{"formula": "bare Cu(111) slab", "case": "reaction [C3H3N2]* + Ru(tmm)(CO)3 → [C3H3N2]Ru(tmm)(CO)2* + CO (Ru(tmm)(CO)3 = tricarbonyl(trimethylenemethane)ruthenium) at a full inhibitor layer of imidazole (bound by imidazole → C3H3N2* + ½ H2; 6.1 per nm²), 1.48 nm² periodic slab, gas held at 10 Pa", "xc": "transition-state theory on r2SCAN+rVV10", "remark": "not checked against measurements; from a constrained structure, not a true saddle; with estimated vibrations", "kB T² d ln k/dT for the reaction from the adsorbed state at 250 °C [eV]": 3.27, "log10 of the frequency factor for reaction of the adsorbed molecule in s⁻¹ at 250 °C": 12.6, "log10 k_fwd (k_fwd in s⁻¹, adsorbed reactant) at 250 °C": -18.9, "log10 γ (γ = reaction probability per collision) at 250 °C": -33.2}
{"formula": "bare W(110) slab", "case": "ZrCl4 adsorbed on a full inhibitor layer of butanethiol (bound by BuSH → C4H9S* + ½ H2; 6.1 per nm²), 1.48 nm² supercell", "xc": "optB88-vdW//r2SCAN+rVV10", "remark": "not checked against measurements", "molecular ΔE_ads (negative for binding) [eV]": -0.50}
{"formula": "(2×1)-reconstructed Si(100) with each dimer capped by one NH2 and one H (NH2 groups all on the same side of the row)", "case": "reaction Si-H* + MoO2Cl2 → Si-(MoO2Cl2·H)*, 1.18 nm² periodic slab, gas held at 10 Pa", "xc": "transition-state theory on rev-vdW-DF2//r2SCAN+rVV10", "remark": "this method missed its lab check on sticking probabilities; an approximate top, which may be no true saddle; the product can fall back, so it assumes a further step that takes 1 s", "lg(r_net / s⁻¹) per site, competing pathways excluded, T = 150 °C": -1.8, "lg(r_net / s⁻¹) per site, competing pathways excluded, T = 250 °C": -4.3, "lg(r_net / s⁻¹) per site, competing pathways excluded, T = 350 °C": -6.0, "lg(r_net / s⁻¹) per site, competing pathways excluded, T = 450 °C": -7.2}
{"formula": "bare Ru(0001) slab", "case": "H2O adsorbed on a full inhibitor layer of 1-octanethiol (bound by OctSH → C8H17S* + ½ H2; 5.7 per nm²), 1.57 nm² periodic slab, gas held at 10 Pa", "xc": "transition-state theory on rev-vdW-DF2//r2SCAN+rVV10", "remark": "r2SCAN+rVV10 missed its lab check on layers' densities and losses", "common logarithm of the fraction of sites occupied by the intact molecule at equilibrium at 250 °C, disregarding reactions": -10.0}
{"formula": "bare (010) surface plane of NiSi (Pnma indexing, shortest cell edge along b)", "case": "reaction RuCp2 → Ru(C5H5)* + C5H5* (RuCp2 = bis(cyclopentadienyl)ruthenium), 1.13 nm² periodic slab, gas held at 10 Pa", "xc": "transition-state theory on optB88-vdW//r2SCAN+rVV10", "remark": "r2SCAN+rVV10 missed its lab check on sticking probabilities; a higher saddle may lie on the way; a structure isn't fully relaxed; crowded by its periodic images; the adsorbed molecule has a nearly broken bond; the path was followed in a higher electronic state; the slab has a lower form", "lg(r_net / s⁻¹) per site, competing pathways excluded, T = 150 °C": -3.5, "lg(r_net / s⁻¹) per site, competing pathways excluded, T = 250 °C": -0.5, "lg(r_net / s⁻¹) per site, competing pathways excluded, T = 350 °C": 1.6, "lg(r_net / s⁻¹) per site, competing pathways excluded, T = 450 °C": 2.8}
{"formula": "H-terminated Ge(100)-(2×1), one H per surface dimer atom", "case": "MoF6 adsorbed, 1.28 nm² periodic slab, gas held at 10 Pa", "xc": "transition-state theory on optB88-vdW//r2SCAN+rVV10", "remark": "not checked against measurements; an electron probably moves on adsorption", "common logarithm of the fraction of sites occupied by the intact molecule at equilibrium at 250 °C, disregarding reactions": -3.4}
{"formula": "non-crystalline SiO2 with 4.1 surface OH groups per square nanometer", "case": "trihydrido(trimethylamine)aluminium adsorbed, 1.45 nm² supercell", "xc": "transition-state theory on HSE06-D3(BJ)//r2SCAN+rVV10", "remark": "not checked against measurements; one patch of a glass that a learned potential made; the slab has a lower form", "Arrhenius activation energy of molecular desorption at 250 °C [eV]": 1.16, "log10 k_des (k_des in s⁻¹) for desorption of the intact molecule at 150 °C": 3.0, "log10 k_des (k_des in s⁻¹) for desorption of the intact molecule at 250 °C": 5.7, "log10 k_des (k_des in s⁻¹) for desorption of the intact molecule at 350 °C": 7.4, "log10 k_des (k_des in s⁻¹) for desorption of the intact molecule at 450 °C": 8.7}
{"formula": "TiN (100), bare", "case": "reaction [C6H5O]* + MoCl5 → Cl* + [C6H5O]MoCl4 at a full inhibitor layer of phenol (bound by phenol → C6H5O* + ½ H2; 5.6 per nm²), 1.78 nm² supercell", "xc": "r2SCAN+rVV10", "remark": "not checked against measurements; from a constrained structure, not a true saddle; its electronic state is in doubt; the adsorbed precursor is ionized, so this holds only at about one per cell", "surface reaction barrier starting from the adsorbed state [eV]": 6.23}
{"formula": "amorphous Al2O3 with 7.2 F per nm²", "case": "bis(ethylcyclopentadienyl)ruthenium adsorbed on a full inhibitor layer of (dimethylamino)trimethylsilane (bound by SiMe3(NMe2) → SiMe3(NMe2)*; 0.9 per nm²), 1.11 nm² cell", "xc": "transition-state theory on optB88-vdW//r2SCAN+rVV10", "remark": "not checked against measurements; crowded by its periodic images; one patch of a glass that a learned potential made; the slab has a lower form; with estimated vibrations", "Arrhenius activation energy of molecular desorption at 250 °C [eV]": 1.31, "log10 k_des (k_des in s⁻¹) for desorption of the intact molecule at 150 °C": 2.6, "log10 k_des (k_des in s⁻¹) for desorption of the intact molecule at 250 °C": 5.6, "log10 k_des (k_des in s⁻¹) for desorption of the intact molecule at 350 °C": 7.6}
{"formula": "bare Pt(111)", "case": "reaction Ru(acac)2(CO)2 → Ru(acac)2(CO)* + CO* (Ru(acac)2(CO)2 = bis(acetylacetonato)dicarbonylruthenium), 1.67 nm² cell", "xc": "r2SCAN+rVV10", "remark": "this method missed its lab check on barriers; the adsorbed molecule has a nearly broken bond", "surface reaction barrier starting from the adsorbed state [eV]": 0.83}
{"formula": "amino-functionalized HfO2(001) (monoclinic phase, μ-NH2 coverage 3.8/nm², μ-OH coverage 3.8/nm²)", "case": "MoO2Cl2 adsorbed on a full inhibitor layer of aniline (bound by aniline + NH2* → C6H6N* + NH3; 3.8 per nm²), 1.06 nm² supercell", "xc": "r2SCAN+rVV10", "remark": "the slab has a lower form", "shortest distance from the molecule's Mo to an inhibitor's C [Å]": 3.41, "Mo height of the precursor above the pristine layer's top heavy atom [Å]": 0.8, "adsorbate net charge from Bader analysis [e]": -0.06}
{"formula": "wurtzite CoO(0001) with 5.7 bridging OH per nm² (a model of native cobalt oxide)", "case": "reaction O-H* + MoO2Cl2 → O-MoO2Cl* + HCl at a full inhibitor layer of 3-hexyne (bound by hexyne + H* → C6H11*; 2.8 per nm²), less one molecule per cell,, 1.40 nm² supercell", "xc": "rev-vdW-DF2//r2SCAN+rVV10", "remark": "not checked against measurements; other bonds change too; this method nearly closes the oxide's gap", "final-state energy with products adsorbed, relative to reactants at infinite separation [eV]": -1.67, "reaction energy to the fully separated products, referenced to the separated reactants [eV]": -1.67}
{"formula": "bare Mo(110)", "case": "MoO2Cl2 adsorbed on a full inhibitor layer of pinacolborane (bound by HBpin → BC6H12O2* + ½ H2; 2.6 per nm²), 1.54 nm² cell", "xc": "r2SCAN+rVV10", "remark": "the adsorbed precursor is ionized, so this holds only at about one per cell", "shortest distance from the molecule's O to an inhibitor's H [Å]": 2.40, "Mo height of the precursor above the pristine layer's top heavy atom [Å]": 1.6, "adsorbate net charge from Bader analysis [e]": -0.62}
{"formula": "bare Ir(111) slab", "case": "MoO2Cl2 adsorbed on a full inhibitor layer of (dimethylamino)trimethylsilane (bound by SiMe3(NMe2) → SiC5H14N* + ½ H2; 1.9 per nm²), 1.59 nm² supercell", "xc": "transition-state theory on r2SCAN+rVV10", "remark": "not checked against measurements; with estimated vibrations", "Arrhenius activation energy of molecular desorption at 400 °C [eV]": 0.93, "lg(A/s⁻¹) for desorption of the undissociated molecule, T = 400 °C": 17.9, "log10 k_des (k_des in s⁻¹) for desorption of the intact molecule at 250 °C": 8.9, "log10 k_des (k_des in s⁻¹) for desorption of the intact molecule at 400 °C": 10.9, "log10 k_des (k_des in s⁻¹) for desorption of the intact molecule at 550 °C": 12.2}
{"formula": "amorphous Si3N4 with 4.3 NH2 and 4.3 NH per nm²", "case": "reaction [C9H21NO3Si]H* + Ru(EtCp)2 → [C9H21NO3Si]Ru(EtCp)* + EtCpH (Ru(EtCp)2 = bis(ethylcyclopentadienyl)ruthenium) at a full inhibitor layer of (3-aminopropyl)triethoxysilane (bound by APTES → SiC9H22NO3* + H*; 1.7 per nm²), 1.16 nm² cell", "xc": "r2SCAN+rVV10", "remark": "a spectator ligand has slipped on or left its metal; an unconfirmed saddle; one patch of a glass that a learned potential made; the reference layer relaxed to a lower form; the slab has a lower form", "dTS(H–C), reacting atoms [Å]": 1.48, "dTS(Ru–N), reacting atoms [Å]": 2.13, "dTS(N–H), reacting atoms [Å]": 2.19, "reacting ruthenium–carbon distance at the transition state, shortest of 5 [Å]": 2.11, "longest of the 5 reacting Ru–C distances at the transition state [Å]": 2.20}
{"formula": "TiN(111) having a complete layer of O at the next N positions with H on one O in three, as against amorphous SiO2 with 4.1 OH/nm²", "case": "initial uptake of WCl5 with no inhibitor, precursor partial pressure 10 Pa", "xc": "transition-state theory on r2SCAN+rVV10 (no better than guessing on published processes)", "remark": "this method missed its lab check on sticking probabilities; first steps on ideal surfaces, not a film's selectivity; one patch of a glass that a learned potential made; the slab has a lower form; this approach missed its lab check on selectivity; uptake on oxidised TiN may be too low", "orders of magnitude in uptake-rate ratio, oxidized TiN over SiO2, at 250 °C": -0.3, "orders of magnitude in uptake-rate ratio, oxidized TiN over SiO2, at 400 °C": -0.6, "orders of magnitude in uptake-rate ratio, oxidized TiN over SiO2, at 550 °C": -0.6}